Computed values

r2SCAN predicts that La21Cr8Sn7C12 [R3m] has an electronic density of states at the Fermi level N(EF) of 0.18 per eV per atom.